Computed values

We ran GFN1-xTB (tight binding) on GaAl3P2As2 (space group Cmm2, #35) and found that its energy relative to the Amm2 ordering is -1.752 meV atom⁻¹. We ran SevenNet-0 (machine-learned potential) on TaV3Ir2Co4 (space group Pmc21, #26) (remark: doubtful: the cells may differ in a second way, such as a distortion that only some of them made, so their differences needn't come from the stated change) and found that its energy relative to the Amm2 ordering is -28.61 meV atom⁻¹. We ran DFT (PBEsol) on KTlInF7 (space group Immm, #71) (ordered Imm2 structure with 100% unlike-atom pairs) and found that its energy relative to the Amm2 ordering is -2.237 meV atom⁻¹. When Nb3VAu2 (space group C2/m, #12) is calculated with RPA@r2SCAN, the energy relative to the Amm2 ordering is -1.761 meV atom⁻¹. We ran HSE06 hybrid DFT on WMo2CrC4 (space group Cm, #8) (remark: doubtful: it includes the strain energy of another functional's geometry) and found that its energy relative to the Amm2 ordering is -2.151 meV atom⁻¹. When Co2RuNiCu3 (space group Fmm2, #42) (ordered I4mm structure with 0% unlike-atom pairs) is calculated with vdW-DF2 (remark: doubtful: it includes the strain energy of another functional's geometry), the energy relative to the Amm2 ordering is -31.08 meV atom⁻¹. When RbScGaF7 (space group Immm, #71) is calculated with HSE06 hybrid DFT (remark: doubtful: it includes the strain energy of another functional's geometry), the energy relative to the Amm2 ordering is -12.89 meV atom⁻¹. We ran HSE06 hybrid DFT on CaY2Au2AgIn3 (space group Imm2) (remark: doubtful: it includes the strain energy of another functional's geometry) and found that its energy relative to the Amm2 ordering is -3.217 meV atom⁻¹. When CdHg3S2TeSe (space group Imm2, #44) (ordered Imm2 structure with 50% unlike-atom pairs) is calculated with WC (remark: doubtful: it includes the strain energy of another functional's geometry), the energy relative to the Amm2 ordering is -3.310 meV atom⁻¹. When Ru4PtNi (space group Pm, #6) (Pm site ordering) is calculated with HSE06 hybrid DFT (remark: doubtful: it includes the strain energy of another functional's geometry), the energy relative to the Amm2 ordering is -10.55 meV atom⁻¹. When Ti3TaNb2GeSi2 (space group Cm) is calculated with HSE06 hybrid DFT (remark: doubtful: it includes the strain energy of another functional's geometry), the energy relative to the Amm2 ordering is -0.061 meV atom⁻¹. We ran HSE12s on HfZr2Pt2NiAl3 (space group Ima2) (remark: doubtful: it includes the strain energy of another functional's geometry) and found that its energy relative to the Amm2 ordering is -5.666 meV atom⁻¹. When GaAlB2As4 (space group Ima2) is calculated with TPSSh (remark: doubtful: it includes the strain energy of another functional's geometry), the energy relative to the Amm2 ordering is 16.33 meV atom⁻¹. When NbWB2 (space group P-1, #2) is calculated with RPA@r2SCAN, the energy relative to the Amm2 ordering is 1.716 meV atom⁻¹. We ran HSE06 hybrid DFT on PbSnTe2 (space group P-1) (P-1 order) (remark: doubtful: it includes the strain energy of another functional's geometry) and found that its energy relative to the Amm2 ordering is 1.274 meV atom⁻¹. When Ta3NbRu2 (space group C2/m, #12) is calculated with HISS (remark: doubtful: it includes the strain energy of another functional's geometry), the energy relative to the Amm2 ordering is 3.961 meV atom⁻¹.